Relaxed structures from a DFT study of a recoiling O atom in HfO2; monoclinic baddeleyite structure, axes a < b < c, β = 99°, bonded to 3 Hf, 192-atom cell at 0 K, 17° from pointing at a bonded neighbour, on a line that passes 0.6 Å from the Hf atom 2.0 Å ahead

They can include metastable forms, forms that only their symmetry keeps from distorting, and reference structures, such as a clean host or a free molecule. Many lattices were held, and may come from another functional. Learned potentials proposed many of the starting structures, and made any amorphous part.

A supercell after a recoil (64 Hf and 128 O atoms), relaxed in r2SCAN:
192
Lattice="8.4685 0 10.3744 6.806 -5.1587 -10.4056 10.183 10.3175 -0.0208" pbc="T T T"
Hf 10.597 -0.278 -9.33
Hf 15.572 4.875 -9.17
Hf 12.826 2.255 -8.957
O 14.693 3.052 -8.951
Hf 7.596 -2.666 -8.773
O 9.472 -1.907 -8.717
O 11.222 1.158 -7.933
O 6.161 -3.854 -7.849
O 11.716 -1.341 -7.696
O 16.896 3.866 -7.695
O 14.492 4.768 -7.3
O 8.553 -3.649 -7.177
O 13.555 1.614 -7.099
Hf 15.139 2.848 -6.772
Hf 10.183 -2.453 -6.735
Hf 12.704 5.16 -6.357
Hf 12.375 0.174 -6.313
Hf 17.434 5.33 -6.293
O 8.984 -0.964 -6.048
O 14.098 -0.901 -6.02
O 19.155 4.223 -5.975
O 10.827 1.267 -5.353
O 13.777 3.595 -5.409
O 10.833 -3.878 -5.33
O 15.91 1.321 -5.31
O 15.901 6.458 -5.283
O 6.213 -1.356 -5.053
O 11.317 -1.378 -5.102
O 11.245 3.788 -5.098
O 16.379 3.843 -5.089
O 13.237 5.997 -4.483
O 18.257 6.057 -4.458
O 8.04 0.81 -4.375
O 13.141 0.849 -4.422
Hf 4.642 -0.241 -4.079
Hf 9.78 -0.239 -4.132
Hf 14.845 -0.218 -4.135
Hf 9.765 4.916 -4.135
Hf 19.925 4.91 -4.147
Hf 14.846 4.833 -4.042
Hf 6.865 -2.825 -3.663
Hf 11.975 -2.821 -3.694
Hf 6.868 2.339 -3.664
Hf 17.032 2.33 -3.692
Hf 12.068 2.415 -3.724
Hf 11.974 7.409 -3.74
O 3.468 -1.742 -3.355
O 8.581 -1.735 -3.407
O 13.692 -1.741 -3.398
O 8.578 3.397 -3.42
O 18.746 3.422 -3.418
O 13.555 3.631 -3.06
O 10.434 1.25 -2.757
O 10.42 -3.925 -2.729
O 5.291 1.209 -2.678
O 15.461 1.227 -2.703
O 10.395 6.386 -2.704
O 15.483 6.376 -2.672
O 5.778 -1.294 -2.45
O 10.894 -1.268 -2.509
O 15.978 -1.291 -2.476
O 10.882 3.895 -2.481
O 15.989 3.85 -2.459
O 21.07 3.885 -2.526
O 12.721 -3.45 -1.799
O 7.606 1.688 -1.775
O 12.73 1.655 -1.807
O 17.775 1.694 -1.788
O 12.73 6.783 -1.834
O 17.805 6.832 -1.805
Hf 9.333 -2.395 -1.53
Hf 14.417 -2.378 -1.518
Hf 9.346 2.767 -1.541
Hf 19.507 2.758 -1.549
Hf 14.4 7.889 -1.523
Hf 14.396 2.785 -1.425
Hf 6.463 0.181 -1.09
Hf 11.521 0.21 -1.117
Hf 16.613 0.195 -1.086
Hf 11.521 5.34 -1.056
Hf 16.638 5.333 -1.069
Hf 21.733 5.355 -1.126
O 18.324 -0.887 -0.856
O 23.502 4.376 -0.861
O 8.163 -0.889 -0.82
O 13.218 -0.898 -0.814
O 8.177 4.272 -0.845
O 18.357 4.257 -0.829
O 3.026 -0.849 -0.665
O 13.166 4.197 -0.641
O 20.119 1.266 -0.152
O 20.151 6.448 -0.158
O 4.828 1.232 -0.086
O 9.948 1.297 -0.128
O 15.054 1.297 -0.074
O 9.953 6.439 -0.101
O 15.063 6.438 -0.097
O 15.39 -3.892 0.017
O 5.414 -1.422 0.133
O 10.459 -1.353 0.102
O 15.488 -1.328 0.105
O 5.34 3.734 0.101
O 10.449 3.801 0.131
O 15.55 3.807 0.145
O 20.683 3.786 0.062
O 10.5 8.955 0.099
O 22.468 6.061 0.749
O 7.134 0.769 0.833
O 17.326 0.762 0.836
O 12.256 0.874 0.795
O 7.076 5.792 0.821
O 17.385 5.931 0.808
O 12.307 6.083 0.799
Hf 4.019 -0.372 1.135
Hf 8.895 -0.259 1.085
Hf 13.932 -0.202 1.076
Hf 8.879 4.907 1.095
Hf 13.963 4.916 1.125
Hf 19.125 4.877 1.062
Hf 11.085 -2.8 1.514
Hf 6.02 2.315 1.526
Hf 11.073 2.348 1.534
Hf 16.193 2.324 1.542
Hf 16.258 7.413 1.54
Hf 11.069 7.515 1.531
O 7.767 -1.805 1.777
O 12.826 -1.738 1.796
O 7.743 3.345 1.774
O 17.923 3.377 1.761
O 12.793 8.709 1.833
O 12.77 3.441 1.859
O 19.751 6.331 2.429
O 4.458 1.145 2.489
O 9.517 1.215 2.488
O 14.598 1.22 2.513
O 9.555 6.357 2.499
O 14.635 6.383 2.511
O 10.028 -1.26 2.699
O 15.122 -1.255 2.715
O 20.252 3.787 2.66
O 10.007 3.871 2.732
O 15.106 3.863 2.727
O 15.192 8.98 2.704
O 6.74 1.679 3.426
O 11.809 1.693 3.434
O 16.924 1.677 3.415
O 11.866 6.832 3.401
O 16.97 6.804 3.41
O 21.893 7.031 3.456
Hf 13.489 -2.409 3.718
Hf 8.462 2.756 3.696
Hf 13.528 2.77 3.704
Hf 18.657 2.762 3.666
Hf 18.724 7.839 3.667
Hf 13.541 7.924 3.692
Hf 5.617 0.155 4.139
Hf 10.659 0.179 4.127
Hf 15.755 0.2 4.142
Hf 15.753 5.33 4.132
Hf 10.644 5.37 4.119
O 7.321 -0.941 4.386
O 12.41 -0.822 4.396
O 17.437 4.236 4.365
O 12.357 4.264 4.418
O 9.092 1.286 5.1
O 14.191 1.307 5.112
O 19.316 6.415 5.072
O 14.176 6.457 5.098
O 9.627 -1.388 5.301
O 9.593 3.791 5.329
O 14.676 3.804 5.317
O 14.697 8.954 5.29
O 6.331 0.816 6.011
O 11.396 5.987 6.028
O 16.492 5.985 6.014
O 11.372 0.808 6.058
Hf 8.027 -0.296 6.257
Hf 13.099 4.899 6.284
Hf 10.213 2.327 6.735
Hf 15.319 7.483 6.71
O 11.936 3.367 6.998
O 17.035 8.551 6.985
O 8.636 1.184 7.701
O 13.76 6.365 7.674
O 19.348 8.988 7.84
O 14.242 3.845 7.895
O 16.026 6.874 8.65
O 10.938 1.648 8.696
Hf 12.664 2.725 8.88
Hf 17.747 7.915 8.899
Hf 9.744 0.057 9.199
Hf 14.901 5.29 9.284
